Crystal; Symmetry; System; Method; Remark; Result
stannite Cu2HgSiTe4; #121; substitutional rhenium on the mercury site, 1 out of 5; DFT (PBEsol); doubtful: the moment doesn't fit the electron count, so bands are partly filled on this k-mesh; "net μ_spin per cell 0.559 μ_B; largest local spin magnetic moment μ_spin 0.200 μ_B"
zinc-blende indium nitride; -; substitutional palladium on the indium site, 1 out of 16; optPBE-vdW; -; "net μ_spin per cell 2.924 μ_B; largest local spin magnetic moment μ_spin 1.173 μ_B"
tialite (aluminum titanate); -; substitutional zinc on the aluminum site, 1 out of 12; DFT-LDA; -; "net μ_spin per cell 1 μ_B; largest local spin magnetic moment μ_spin 0.261 μ_B"
As2 Ga1 In1; #146; neutral arsenic vacancy (site 1 of 4), 32-atom host supercell; r2SCAN+rVV10; doubtful; net μ_spin per cell 1 μ_B
AcCuTeO6; P312; neutral O vacancy, 27-atom cell; r2SCAN+D3(BJ)-ATM; -; "net μ_spin per cell 4 μ_B; largest local spin magnetic moment μ_spin 1.036 μ_B"
Ba3 Fe2 La1 O9; #164; neutral lanthanum self-interstitial, 30-atom host supercell; HSEsol; -; "net μ_spin per cell 13 μ_B; largest local spin magnetic moment μ_spin 4.074 μ_B"
Ga4P2AsSb; P2221; Ge substituting for P (site 1 of 2), 1 in 8; r2SCAN+D3(BJ)-ATM; doubtful; "net μ_spin per cell 0.222 μ_B; largest local spin magnetic moment μ_spin 0.048 μ_B"
Br5 Sn2 Tl1; #69; substitutional cadmium on the thallium site, 1 out of 4; DFT (PBEsol); -; "net μ_spin per cell 1 μ_B; largest local spin magnetic moment μ_spin 0.398 μ_B"
ferroelectric LiNbO3; R3c; Cd substituting for Nb, 1 in 8; r2SCAN meta-GGA; -; "net μ_spin per cell 3 μ_B; largest local spin magnetic moment μ_spin 0.752 μ_B"
BaCrSeO6; C2; neutral Ne interstitial, 27-atom cell; TASK; -; "net μ_spin per cell 6.011 μ_B; largest local spin magnetic moment μ_spin 2.271 μ_B"
delafossite CuAlO2; R-3m; Ti substituting for Al, 1 in 16; DFT (PBEsol); -; "net μ_spin per cell 1 μ_B; largest local spin magnetic moment μ_spin 0.623 μ_B"
Al1 O6 Pb2 Ta1; #148; neutral tantalum-on-lead antisite, 40-atom host supercell; DFT-LDA; -; "net μ_spin per cell 2.943 μ_B; largest local spin magnetic moment μ_spin 1.216 μ_B"
Co3 Ir3 W2; #38; -; r2SCAN+rVV10; -; "net μ_spin per cell 11.84 μ_B; largest local spin magnetic moment μ_spin 1.309 μ_B"
calcium manganese pyrophosphate; #2; substitutional nitrogen on the oxygen site (site 7 of 7), 1 out of 28; DFT-LDA; -; "net μ_spin per cell 19 μ_B; largest local spin magnetic moment μ_spin 4.818 μ_B"
I5 In4 Tl1; #12; substitutional cadmium on the indium site (site 2 of 2), 1 out of 12; r2SCAN meta-GGA; -; "net μ_spin per cell 1 μ_B; largest local spin magnetic moment μ_spin 0.474 μ_B"
B-Nb2O5; C2/c; Ca substituting for Nb, 1 in 8; r2SCAN-L; -; "net μ_spin per cell 3 μ_B; largest local spin magnetic moment μ_spin 0.886 μ_B"
lutetium pyrosilicate; #12; substitutional copper on the silicon site, 1 out of 6; DFT (PBEsol); -; "net μ_spin per cell 3 μ_B; largest local spin magnetic moment μ_spin 1.033 μ_B"
Ti5Te4; I4/m; Co substituting for Ti (12-fold site), 6.67% Co; HSE06 hybrid DFT; -; "net μ_spin per cell 4.915 μ_B; largest local spin magnetic moment μ_spin 1.947 μ_B"
ZnTiSiO5; Cc; Bi substituting for Si, 1 in 4; r2SCAN+D3(BJ); -; "net μ_spin per cell 1 μ_B; largest local spin magnetic moment μ_spin 0.197 μ_B"
Y3AlO6; R-3; neutral Al vacancy (site 1 of 2), 40-atom cell; r2SCAN+D3(BJ)-ATM; -; "net μ_spin per cell 3 μ_B; largest local spin magnetic moment μ_spin 0.336 μ_B"
two-layer pseudowollastonite (calcium metasilicate); -; substitutional bismuth on the silicon site (site 1 of 2), 1 out of 6; optB88-vdW; -; "net μ_spin per cell 1 μ_B; largest local spin magnetic moment μ_spin 0.374 μ_B"
K2AuCoO4; Pm; Mn substituting for Co, 1 in 4; WC; -; "net μ_spin per cell 10 μ_B; largest local spin magnetic moment μ_spin 3.547 μ_B"
Cu2 O8 Ti3; #12; neutral lithium interstitial, 26-atom host supercell; WC; not the ground state; "net μ_spin per cell 3 μ_B; largest local spin magnetic moment μ_spin 0.450 μ_B"
Br6 Cr1 Li1 Rb2; #164; substitutional sodium on the rubidium site, 1 out of 6; r2SCAN meta-GGA; -; "net μ_spin per cell 9 μ_B; largest local spin magnetic moment μ_spin 2.955 μ_B"
SbAuF6; P-1; neutral Au vacancy, 32-atom cell; r2SCAN meta-GGA; doubtful; "net μ_spin per cell 0.402 μ_B; largest local spin magnetic moment μ_spin 0.326 μ_B"
K2 O6 Sn1 Ti1; #99; substitutional arsenic on the tin site, 1 out of 4; HISS; -; "net μ_spin per cell 7 μ_B; largest local spin magnetic moment μ_spin 0.576 μ_B"
palmierite-type Ba3Nb2O8; #166; substitutional bromine on the oxygen site (2-fold site), 1 out of 16; TASK; -; "net μ_spin per cell 1.017 μ_B; largest local spin magnetic moment μ_spin 0.747 μ_B"
Ge2VF8; C2/m; neutral F vacancy (next to 1 Ge and 1 V), 33-atom cell; r2SCAN+D3(BJ); -; "net μ_spin per cell 4 μ_B; largest local spin magnetic moment μ_spin 1.463 μ_B"
Y3RuO6; R-3; neutral Cu interstitial, 40-atom cell; r2SCAN meta-GGA; -; "net μ_spin per cell 3 μ_B; largest local spin magnetic moment μ_spin 1.404 μ_B"
wurtzite-derived magnesium germanium nitride; -; substitutional gold on the magnesium site, 1 out of 8; PBEsol+D3; -; "net μ_spin per cell 0.998 μ_B; largest local spin magnetic moment μ_spin 0.333 μ_B"
Al1 Cu1 Ru1; #216; substitutional rhodium on the ruthenium site, 1 out of 8; r2SCAN meta-GGA; doubtful; net μ_spin per cell 0.906 μ_B
Ag1 Br6 Ca2 Na1; #146; substitutional lutetium on the calcium site (site 1 of 2), 1 out of 6; r2SCAN meta-GGA; -; "net μ_spin per cell 1 μ_B; largest local spin magnetic moment μ_spin 0.286 μ_B"